Task: estimate the optB88-vdW//rev-vdW-DF2 result for a CH3OH adsorbate on γ-phase TiAl(110) with Al termination (remark: the same calculation in rev-vdW-DF2 missed its lab check on binding energies).
Answer: G_ads (harmonic), 10 Pa, 200 °C 0.43 eV, G_ads (harmonic), 10 Pa, 300 °C 0.66 eV and G_ads (harmonic), 10 Pa, 400 °C 0.89 eV

Q: What does scalar-relativistic r²SCAN give for an isolated pair of neutral Ni and Sb atoms (lowest electronic state found, relative to the separate atoms) (remark: not checked against measurements)?
A: The interatomic potential at 1.3 Å is 37.64 eV, the interatomic potential at 1.4 Å is 23.26 eV, the interatomic potential at 1.5 Å is 14.04 eV, the interatomic potential at 1.6 Å is 7.846 eV, the interatomic potential at 1.8 Å is 1.364 eV and the interatomic potential at 2 Å is -1.072 eV.

Q: What does PBEsol give for (Zn, Zr)-codoped w-Al0.75Sc0.25N with Zn on 2.08% and Zr on 2.08% of cation sites (stress-free, Al34Sc12ZrZnN48 SQS supercell, one configuration) (remark: not checked against measurements)?
A: The a-axis lattice parameter is 3.238 angstrom and the lattice constant c is 5.007 angstrom.

Task: estimate the r2SCAN result for Te on Ge's site at the extrinsic stacking fault on (111) in germanium [Fd-3m] (in the q = 0 charge state).
Answer: QTAIM charge of Te in the site adjacent to the fault plane -0.22 e, d_min(Te–X) at the site nearest the fault plane, X = any neighboring atom 2.675 angstrom, Bader charge on Te in the bulk-like region far from the fault -0.20 e, Te nearest-neighbour distance far from the fault plane 2.746 angstrom and defect relaxation volume away from the fault, in the bulk-like region 20.9 Å^3

Task: estimate the HSE06-D3(BJ)//r²SCAN+rVV10 result for the reaction Cl* + H* → HCl(g) (recombinative desorption) at an atom of a step's edge and the lower terrace's nearest (Si-Cl and C-H) on otherwise H-covered 4H-SiC(000-1) with bilayer steps (2.62 nm² cell) (remark: r2SCAN+rVV10 missed its lab check on barriers; the saddle may be that of another motion).
Answer: ΔE‡ 4.36 eV, backward barrier from the adsorbed products 0.05 eV and overall reaction barrier, maximum energy rise from any state to a subsequent state, including product desorption 4.81 eV

Task: estimate the rev-vdW-DF2 result for CH2 adsorbed on Si-terminated MnP-type RhSi(011) (axes b < a < c) (remark: this method missed its lab check).
Answer: E_form using CH4 gas and H2 gas as references 0.91 eV

Task: estimate the binary-encounter-Bethe (BEB) theory on Hartree-Fock orbitals with an ωB97M-V threshold result for gaseous Ni(OH) (name: hydroxonickel) (remark: not checked against measurements; Hartree-Fock's electronic state may differ from DFT's).
Answer: σ_max (total electron-impact ionization) 5.02 Å² and electron energy at which the ionization cross section peaks 88 eV

Q: What does PBEsol give for the Σ5 (001) twist grain boundary in diamond-cubic Si (remark: from thin grains and few k-points, so it can be tenths of an eV off)?
A: The E_HOMO − E_VBM,bulk is -0.20 eV and the lowest unoccupied level relative to the bulk conduction band minimum is 0.11 eV.

Q: What does optB88-vdW//r²SCAN+rVV10 give for the reaction Hf(NEtMe)4 → C12H31HfN4* + H* (by C-H scission; Hf(NEtMe)4 = tetrakis(ethylmethylamido)hafnium) at a full inhibitor layer of (dimethylamino)trimethylsilane (bound by SiMe3(NMe2) → SiC5H14N* + ½ H2; 1.9 per nm²) on Ru(0001) (clean surface) (in-plane cell area 1.57 nm²) (remark: not checked against measurements; the inhibitors move aside, over an unknown barrier)?
A: The ΔE, separated reactants → adsorbed products is -0.80 eV.

Q: What does DD-PBE0 give for H interstitial in amorphous InGaZnO4 (Fermi energy at E_C, chemical potential set by ½H2) (remark: a learned potential made the glass; not checked against measurements; some of its traps are shallow in r2SCAN, and may ionise in a larger cell)?
A: The site-to-site standard deviation of the formation energy in charge state -1 is 0.37 eV.

Q: What does ωB97M-V//ωB97X-D3(BJ) give for the gas-phase dissociative ionization e⁻ + TaCl2(NMe2) → TaCl2⁺ + NMe2 + 2 e⁻ (remark: not checked against measurements; a ground state's spin is unsure; spin-contaminated)?
A: The thermochemical threshold at 0 K is 11.82 eV.

Task: estimate the PBEsol on r²SCAN+rVV10 geometries result for Si-substituted anatase TiO2 (1 Si on Ti sites per 8 formula units) (P-42m symmetry, no external stress, undistorted anatase cell axes, a ≤ b) (remark: not checked against measurements).
Answer: avg. Ti Born effective charge (BEC, aa component) 6.26 e, bb component of the Born effective charge tensor averaged over Ti sites 6.26 e, mean titanium Born dynamical charge along c 5.57 e, avg. Si Born effective charge (BEC, aa component) 4.88 e, bb component of the Born effective charge tensor averaged over Si sites 4.88 e and mean silicon Born dynamical charge along c 4.40 e

Task: estimate the r²SCAN on r²SCAN+rVV10 geometries result for an N atom (in AlCl2H5HfN3; bonded to 2 H and Hf) of the adsorbed product of the step Hf-N-H* + AlCl3 → Hf-N-AlCl2* + HCl (earlier: HfCl4 binds at N-H and loses Cl as HCl, then NH3 replaces the grafted group's Cl with NH2, releasing HCl (three times)) on β-Si3N4 (0001) with surface densities of 6.0 nm⁻² for NH2 and 6.0 nm⁻² for NH (coverage 0.67 × 10¹⁴ cm⁻²) (remark: the product may have lower forms).
Answer: ground-state QTAIM charge of N -1.37 e, q_Bader(N) with the core hole (hole charge included) -1.24 e and core-hole-induced increase in the adsorbate's Bader electron count (overestimates CT) 0.19

Task: estimate the rev-vdW-DF2//r²SCAN+rVV10 result for MoCl5 adsorbed on a full inhibitor layer of bis(dimethylamino)dimethylsilane (bound by SiMe2(NMe2)2 → SiC6H17N2* + ½ H2; 2.0 per nm²), less one molecule per cell, on Mo(110) (clean surface) (in-plane cell area 1.54 nm²) (remark: not checked against measurements; its electronic state is in doubt; the inhibitors move aside, over an unknown barrier).
Answer: molecular adsorption energy, E(surface + molecule) − E(surface) − E(molecule) -6.37 eV

Q: What does transition-state theory on HSE06-D3(BJ)//r²SCAN+rVV10 give for tetrakis(dimethylamido)hafnium adsorbed on a full inhibitor layer of benzotriazole (bound by benzotriazole + OH* → C6H4N3* + H2O; 2.1 per nm²), less one molecule per cell, on a-SiO2 (4.1 OH/nm²) (in-plane cell area 1.45 nm², pressure of the gas 10 Pa) (remark: not checked against measurements; one patch of a glass that a learned potential made; the reference layer relaxed to a lower form; the slab has a lower form; with estimated vibrations)?
A: The log10 θ_mol,eq (fractional, non-reactive) at 250 °C is -9.1.

Q: What does DD-PBE0 on HSE06 geometries give for a Ge–vacancy defect pair (Ge(Al)–V(Al)) in corundum (aluminium oxide) (charge -1, spin 1/2, about C1 symmetry, nucleus: Ge with 6 O at 1.84 to 1.95 Å, part of the defect, 5.46 Å from the atom with the most spin)?
A: The e²qQ/h of ⁷³Ge is -8.53 MHz and the Voronoi spin population of the atom is 0.000 electrons.

Q: What does RPBE give for the C49 ZrSi2(001)/C49 ZrSi2(001) interface with 7.3 × 10¹⁴ O atoms/cm² (bottom-up layer sequence, 0° between close-packed rows) (remark: the same calculation in r2SCAN missed its lab check; an idealized interface; the parted faces rebuild; a lower structure may exist)?
A: The minimum work of separation is 0.79 J m⁻².

Task: estimate the r²SCAN+rVV10 result for the reaction Hf(NMe2)4 → HfC8H24N4(H)* (in which the surface's O-H bond parts, with what it took from the surface in brackets; Hf(NMe2)4 = tetrakis(dimethylamido)hafnium) at a full inhibitor layer of (dimethylamino)trimethylsilane (bound by SiMe3(NMe2) + H* → SiC3H9* + C2H7N; 2.5 per nm²), less one molecule per cell, on a-HfO2 (6.7 OH/nm²) (in-plane cell area 1.19 nm²) (remark: not checked against measurements; from a constrained structure, not a true saddle; one patch of a glass that a learned potential made).
Answer: transition-state energy relative to the separated reactants -0.86 eV, activation barrier from the adsorbed state 0.18 eV and E_TS(inhibited) − E_TS(uninhibited), each at its best site 1.59 eV

Q: What does PBEsol give for t-ZrO2 (space group P42/nmc) with uncompensated vacancies on 4.69% of the O sublattice (fully relaxed Zr32O61 supercell) (remark: not checked against measurements)?
A: The mean optical dielectric constant is 6.57.

Q: What does HSE06 on r²SCAN+rVV10 geometries give for monoclinic (P21/c) ZrO2 with Sc on 12.5% of the cation sites and compensating vacancies on 3.12% of the O sites (stress-free, one quasi-random Zr28Sc4O62 cell) (remark: not checked against measurements; the polar phase is strongly distorted)?
A: The E − E_Pca2_1 is -56.8 meV per formula unit.

Task: estimate the B2GP-PLYP-D3(BJ)//ωB97X-D3(BJ) result for the gas-phase dissociative electron attachment e⁻ + TiCp(OH)3 → Ti(OH)3⁻ + Cp (remark: not checked against measurements).
Answer: thermochemical threshold at 0 K 2.93 eV

Q: What does r²SCAN-D4//ωB97X-D3(BJ) give for the gas-phase dissociative ionization e⁻ + 4-CF3C6H4NH2 → C7H4F3 (SMILES FC(F)(F)c1cc[c]cc1) + NH2⁺ + 2 e⁻ (parent molecule: 4-(trifluoromethyl)aniline)?
A: The thermochemical threshold at 0 K is 15.37 eV.

Q: What does optB88-vdW//r²SCAN+rVV10 give for the reaction MoCl5 → MoCl5* (between the inhibitors) at a full inhibitor layer of ethanol (bound by EtOH → C2H5O* + ½ H2; 6.7 per nm²), less one molecule per cell, on W(110) (clean surface) (in-plane cell area 1.48 nm²) (remark: not checked against measurements; the inhibitors move aside, over an unknown barrier; the reference layer relaxed to a lower form; the top may be a constrained point on the way into the layer)?
A: The transition-state energy relative to the separated reactants is -1.19 eV.

Task: estimate the transition-state theory with Eckart tunneling on PW6B95-D3(BJ)//ωB97X-D3(BJ) result for gas-phase ligand exchange between AlF3 and SiH2Cl2 to form AlHF2 and SiHCl2F (remark: not checked against measurements).
Answer: log₁₀[k_∞(100 °C)/(cm³ molec⁻¹ s⁻¹)] -18.2, log₁₀[k_∞(200 °C)/(cm³ molec⁻¹ s⁻¹)] -17.4, log₁₀[k_∞(300 °C)/(cm³ molec⁻¹ s⁻¹)] -16.8 and log₁₀[k_∞(400 °C)/(cm³ molec⁻¹ s⁻¹)] -16.4